Computed values

Formula  Case  Theory  Remark  Result
amorphous In-Ga-Zn oxide (In:Ga:Zn = 1:2:1)  O atom (bonded to 4 Zn; to 3 Zn without the defect; 2.32 Å from the defect) at an O vacancy holding two H (charge 0; as two H on metals; the missing O was bonded to 1 In, 2 Ga and 1 Zn; nearest metals Zn at 1.9 Å, Ga at 2.0 Å, In at 2.2 Å, Ga at 3.0 Å and Ga at 3.2 Å)  LAK on r²SCAN geometries  such values missed their lab check; a learned potential made the glass; includes a lasting rearrangement of the glass  ¹⁷O quadrupole coupling C_Q (eQV_zz/h) 1.97 MHz
amorphous InGaZnO4 quenched at 3 K/ps  O atom (bonded to 1 In, 1 Ga and 2 Zn; 2.99 Å from the defect) at interstitial H (charge -1; as H on metal; nearest metals Ga at 1.7 Å, Zn at 1.9 Å, Ga at 2.4 Å, Ga at 2.6 Å and Ga at 3.2 Å)  HSE06 on r²SCAN geometries  such values missed their lab check; a learned potential made the glass; usually not the lowest form at this charge  ¹⁷O quadrupole coupling C_Q (eQV_zz/h) -1.98 MHz
amorphous In-Ga-Zn oxide (In:Ga:Zn = 3:1:2)  O atom (bonded to 4 In; 2.69 Å from the defect) at interstitial H (charge -1; as a hydroxyl; nearest metals Zn at 2.4 Å, Zn at 2.4 Å, In at 2.6 Å, In at 2.7 Å and In at 2.9 Å)  r2SCAN  such values missed their lab check; a learned potential made the glass; the structure isn't a minimum in HSE06; it may ionize in a larger cell; metals trap two of the electrons, and in HSE06 such forms are almost never as stable as charge +1; includes a lasting rearrangement of the glass  ¹⁷O quadrupole coupling C_Q (eQV_zz/h) 2.91 MHz; electric field gradient asymmetry parameter 0.34
indium gallium oxide (amorphous, 1 In per 5 Ga)  O atom (bonded to 3 Ga; 2.43 Å from the defect) at an O vacancy holding one H (charge -1; as H on metal; the missing O was bonded to 3 Ga; nearest metals Ga at 1.6 Å, In at 1.8 Å, Ga at 2.1 Å, Ga at 3.1 Å and Ga at 3.4 Å)  r2SCAN  such values missed their lab check; a learned potential made the glass; metals trap two of the electrons, and in HSE06 such forms are almost never as stable as charge +1  ¹⁷O quadrupole coupling C_Q (eQV_zz/h) 6.44 MHz; electric field gradient asymmetry parameter 0.18
non-crystalline In–Ga–Zn oxide with [In]:[Ga]:[Zn] = 10:1:1  O atom (bonded to 2 In and 1 Ga at 1.86 to 2.32 Å), pristine structure from quench run 4  r2SCAN  such values missed their lab check; a learned potential made the glass  ¹⁷O quadrupole coupling C_Q (eQV_zz/h) 4.75 MHz; electric field gradient asymmetry parameter 0.49
non-crystalline In–Ga–Zn oxide with [In]:[Ga]:[Zn] = 1:1:4  O atom (bonded to 1 Ga and 3 Zn; 3.67 Å from the defect) at an O vacancy (charge +2; the missing O was bonded to 1 In, 1 Ga and 1 Zn; nearest metals Ga at 1.9 Å, In at 2.1 Å, Zn at 2.3 Å, Zn at 3.2 Å and Zn at 3.3 Å)  HSE06 on r²SCAN geometries  such values missed their lab check; a learned potential made the glass; includes a lasting rearrangement of the glass; the sign means little, as η is near 1  ¹⁷O quadrupole coupling C_Q (eQV_zz/h) -2.54 MHz
amorphous In-Ga-Zn oxide (In:Ga:Zn = 3:1:1)  O atom (bonded to 4 In; 3.40 Å from the defect) at interstitial H (charge +1; as a hydroxyl; nearest metals In at 2.5 Å, In at 2.8 Å, In at 2.9 Å, In at 3.1 Å and In at 3.1 Å)  r2SCAN  such values missed their lab check; a learned potential made the glass  ¹⁷O quadrupole coupling C_Q (eQV_zz/h) 2.22 MHz; electric field gradient asymmetry parameter 0.89
amorphous Ga-Zn oxide (Ga:Zn = 1:2)  O atom (bonded to 1 Ga and 2 Zn; 2.84 Å from the defect) at an O vacancy holding one H (charge +1; as H on metal; the missing O was bonded to 2 Ga and 1 Zn; nearest metals Ga at 1.8 Å, Zn at 1.9 Å, Zn at 2.5 Å, Ga at 3.2 Å and Zn at 3.6 Å)  r2SCAN  such values missed their lab check; a learned potential made the glass; includes a lasting rearrangement of the glass  ¹⁷O quadrupole coupling C_Q (eQV_zz/h) 5.42 MHz; electric field gradient asymmetry parameter 0.33
amorphous In-Ga-Zn oxide (In:Ga:Zn = 2:3:1)  O atom (bonded to 3 In and 1 Zn; 3.11 Å from the defect) at interstitial H (charge +1; as a hydroxyl; nearest metals Ga at 2.6 Å, In at 2.6 Å, Ga at 2.7 Å, In at 2.8 Å and In at 3.0 Å)  LAK on r²SCAN geometries  such values missed their lab check; a learned potential made the glass  ¹⁷O quadrupole coupling C_Q (eQV_zz/h) 3.31 MHz
indium gallium oxide (amorphous, 3 In per 1 Ga)  O atom (bonded to 2 In and 1 Ga; 3.18 Å from the defect) at an O vacancy (charge 0; the missing O was bonded to 3 In and 1 Ga; nearest metals Ga at 1.5 Å, In at 1.8 Å, In at 2.4 Å, In at 3.3 Å and Ga at 3.3 Å)  r2SCAN  such values missed their lab check; a learned potential made the glass  ¹⁷O quadrupole coupling C_Q (eQV_zz/h) 2.86 MHz; electric field gradient asymmetry parameter 0.14
indium gallium oxide (amorphous, 2 In per 1 Ga)  O atom (bonded to 2 In and 1 Ga; 3.93 Å from the defect) at interstitial H (charge +1; as a hydroxyl; nearest metals In at 2.6 Å, In at 2.6 Å, In at 2.9 Å, In at 3.2 Å and Ga at 3.4 Å)  r2SCAN  such values missed their lab check; a learned potential made the glass  ¹⁷O quadrupole coupling C_Q (eQV_zz/h) 3.51 MHz; electric field gradient asymmetry parameter 0.47
amorphous In-Ga-Zn oxide (In:Ga:Zn = 5:1:3)  O atom (bonded to 4 In; 2.54 Å from the defect) at an O vacancy holding one H (charge +1; as H on metal; the missing O was bonded to 3 In and 1 Zn; nearest metals Zn at 1.8 Å, In at 2.2 Å, In at 2.3 Å, In at 2.5 Å and In at 3.6 Å)  LAK on r²SCAN geometries  such values missed their lab check; a learned potential made the glass  ¹⁷O quadrupole coupling C_Q (eQV_zz/h) 2.47 MHz